wurtzite AlN, N vacancy adjacent to a Be dopant on an Al site, charge -1, spin 1/2, about Cs symmetry, nucleus: Al with 4 N at 1.86 to 1.91 Å, 5.86 Å from the atom with the most spin, mean of 2 alike | r²SCAN on HSE06 geometries (remark: the sign means little, as η is near 1) | ²⁷Al quadrupolar coupling constant: 2.76 MHz
θ-Al2O3 (C2/m), Si dopant on an Al site adjacent to a Hf dopant on an Al site, charge +1, spin 1/2, on the Al site with 4 O at a mean 1.77 Å and the Al site with 6 O at a mean 1.93 Å, about Cs symmetry, nucleus: Al with 6 O at 1.84 to 2.01 Å, 4.38 Å from the atom with the most spin | PBEsol on HSE06 geometries (remark: this charge is never the stable one; the sign means little, as η is near 1) | ²⁷Al quadrupolar coupling constant: -4.42 MHz